When an ordered monolayer of the thiol C18H38S (R-SH → RS* + ½ H2, R = octadecyl) on unmodified copper (100) (packing density 5.26 molecules/nm², 2 per supercell) is calculated with optB88-vdW on rev-vdW-DF2 geometries (remark: not checked against measurements; noisy by about 0.05 eV), the work function Φ of the uncoated substrate is 4.83 eV.